Computed values

dehydrated surface of amorphous SiO₂ bearing strained, exposed Si centers and 1.4 free OH groups per square nanometer, reaction BCl3 → BCl2* + Cl*, 1.45 nm² periodic slab model by r2SCAN+rVV10 (remark: this method missed its lab check on barriers; one patch of a glass that a learned potential made; the slab has a lower form) => ΔE‡ (from the adsorbed state) 0.33 eV, apparent activation energy relative to the separated reactants -0.27 eV
Si(100)-(2×1), with one H on each dimer atom, reaction SiHCl3 → SiHCl2* + Cl* (opening one of the surface's Si-Si bonds), 1.18 nm² cell by rev-vdW-DF2//r2SCAN+rVV10 (remark: r2SCAN+rVV10 missed its lab check on barriers; a lower path may exist) => ΔE‡ (from the adsorbed state) 2.27 eV, apparent activation energy relative to the separated reactants 1.97 eV